DFT results

the electron-attachment-induced fragmentation of vapor-phase RhCl(OH) into Rh(OH)⁻ and neutral Cl was studied in CCSD(T)//ωB97X-D3(BJ) (remark: not checked against measurements; a ground state's spin is unsure), where its thermochemical threshold at 0 K equals 2.41 eV.